Simulation summary

Q: What does HSE06 on r2SCAN geometries give for an O atom (neighbours Ga at 1.93 Å (which has 3 O), Ga at 1.96 Å (4 O), Zn at 1.99 Å (4 O), In at 2.26 Å (5 O); 2.81 Å from the defect) at an O vacancy holding one H (charge +1; as H on metal; the missing O was bonded to 1 In, 1 Ga and 2 Zn; nearest metals Ga at 1.7 Å, Zn at 2.1 Å, In at 2.5 Å, Zn at 2.8 Å and Zn at 3.5 Å) in amorphous In-Ga-Zn-O (In:Ga:Zn = 4:2:3) (remark: such values missed their lab check; a learned potential made the glass)?
A: The quadrupole coupling C_Q of ¹⁷O is 4.39 MHz and the field-gradient asymmetry η is 0.64.

Q: What does DFT (r2SCAN) give for an O atom (bonded to 1 In and 3 Zn; 3.73 Å from the defect) at interstitial H (charge -1; as a hydroxyl; nearest metals Zn at 2.3 Å, In at 2.4 Å, Zn at 2.4 Å, Zn at 2.5 Å and Zn at 2.8 Å) in glassy InGaZnO4 (remark: such values missed their lab check; a learned potential made the glass; it may ionize in a larger cell; metals trap two of the electrons, and in HSE06 such forms are almost never as stable as charge +1; includes a lasting rearrangement of the glass)?
A: The quadrupole coupling C_Q of ¹⁷O is 2.36 MHz and the field-gradient asymmetry η is 0.51.

Q: What does DFT (r2SCAN) give for an O atom (neighbours In at 2.13 Å (which has 6 O), In at 2.17 Å (6 O), In at 2.26 Å (6 O), In at 2.39 Å (5 O); 3.6 Å from the defect) at interstitial H (charge -1; as H on metal; nearest metals In at 1.9 Å, In at 2.0 Å, Ga at 3.0 Å, In at 3.1 Å and In at 3.4 Å) in a-InGaO (In:Ga = 3:1) (remark: such values missed their lab check; a learned potential made the glass; usually not the lowest form at this charge; includes a lasting rearrangement of the glass; the sign means little, as η is near 1)?
A: The quadrupole coupling C_Q of ¹⁷O is -2.26 MHz and the field-gradient asymmetry η is 0.98.

Q: What does HSE06 on r2SCAN geometries give for an O atom (bonded to 4 In at 2.07 to 2.41 Å) in amorphous In-Ga-Zn-O (In:Ga:Zn = 10:1:1) (non-defective cell, melt-quench realization 4) (remark: such values missed their lab check; a learned potential made the glass)?
A: The quadrupole coupling C_Q of ¹⁷O is -1.56 MHz.

Q: What does LAK on r2SCAN geometries give for an O atom (bonded to 2 In, 1 Ga and 1 Zn at 1.95 to 2.21 Å) in amorphous In-Ga-Zn-O (In:Ga:Zn = 5:1:6) (non-defective cell, melt-quench realization 4) (remark: such values missed their lab check; a learned potential made the glass)?
A: The quadrupole coupling C_Q of ¹⁷O is 0.71 MHz.

Q: What does LAK on r2SCAN geometries give for an O atom (bonded to 3 Ga at 1.86 to 1.95 Å) in a-InGaO (In:Ga = 1:5) (non-defective cell, melt-quench realization 1) (remark: such values missed their lab check; a learned potential made the glass)?
A: The quadrupole coupling C_Q of ¹⁷O is 5.85 MHz.

Q: What does HSE06 on r2SCAN geometries give for an O atom (bonded to 3 Ga and 1 Zn; to 2 Ga and 1 Zn without the defect; 2.72 Å from the defect) at an O vacancy holding one H (charge -1; as H on metal; the missing O was bonded to 2 Ga and 2 Zn; nearest metals Zn at 1.9 Å, Ga at 2.1 Å, Ga at 2.1 Å, Zn at 2.2 Å and Zn at 3.2 Å) in a-GaZnO (Ga:Zn = 1:1) (remark: such values missed their lab check; a learned potential made the glass; metals trap two of the electrons, and in HSE06 such forms are almost never as stable as charge +1)?
A: The quadrupole coupling C_Q of ¹⁷O is -4.08 MHz.

Task: estimate the HSE06 on r2SCAN geometries result for an O atom (bonded to 1 In and 3 Zn; 3.12 Å from the defect) at interstitial H (charge -1; as a hydroxyl; nearest metals Zn at 2.5 Å, Zn at 2.5 Å, Zn at 2.6 Å, In at 2.6 Å and In at 2.6 Å) in amorphous In-Zn oxide (In:Zn = 1:1) (remark: such values missed their lab check; a learned potential made the glass; metals trap two of the electrons, and in HSE06 such forms are almost never as stable as charge +1).
Answer: quadrupole coupling C_Q of ¹⁷O 1.77 MHz